YScAl4 intermetallic (F-43m), Mg substituting for Sc (Mg_Sc), 1 out of 8
functional: DFT-r2SCAN
substitution energy E_sub: 1.51 eV

Co4NiCu intermetallic (R3), Al substituting for Co (Al_Co) (next to 6 Co, 3 Cu and 3 Ni), 1 out of 16
functional: DFT-r2SCAN
substitution energy E_sub: -0.93 eV

NbCo3Al2 (P4/mmm), Ge substituting for Al, 1 in 8
functional: DFT-PBEsol
substitution energy E_sub: 0.37 eV

4H-ZnS (P6_3mc), Te substituting for S (Te_S) (site 1 of 2), 1 out of 16
functional: DFT (LDA)
substitution energy E_sub: 1.62 eV